First-principles data

[PBEsol] SnZnSe₂ in Cm: effective mass of electrons = 0.72 m_0
[PBEsol] LiCo₂Si in Fm3̄m: DOS near EF (about ±0.2 eV) = 0.590 states/eV per atom, avg. Fermi velocity vF = 3.785 10⁵ m/s